crystal	symmetry	case	theory	remark	result
As2Se3 (amorphous)	-	one Ar atom, at rest in the lowest-energy site of one cell, centered 2.83 Å from the nearest atom of the pristine glass, shortest contact Ar–Se 3.26 Å	r2SCAN+rVV10	a learned potential made the glass	atoms-in-molecules (AIM) charge on argon -0.04 e; largest single-atom displacement of the glass network 0.45 Å; deformation energy of the glass 0.10 eV
Y2O3 (amorphous)	-	one Ar atom, at rest in the lowest-energy site of one cell, centered 1.41 Å from the nearest atom of the pristine glass, shortest contact Ar–Y 2.78 Å	r2SCAN+rVV10	a learned potential made the glass; bonds of the glass change	atoms-in-molecules (AIM) charge on argon -0.06 e; largest single-atom displacement of the glass network 1.43 Å; deformation energy of the glass 0.79 eV; residual E_strain (gas removed) 0.03 eV
RuO2 (ruthenium dioxide)	P42/mnm	interstitial Ar diffusion, Ar adjacent to 4 Ru and 6 O at the highest saddle of the three-dimensional diffusion path, with host O shifted out of lattice positions	DFT-r2SCAN	run without spin, though r2SCAN would give the crystal moments	partial charge on argon from Bader analysis 0.07 e; Bader atomic volume of argon 13.2 Å^3